fluorite-type Al2Pt (Fm-3m), +0.8% (110) biaxial strain by PBEsol → resistivity at 300 K 6.9 μΩ cm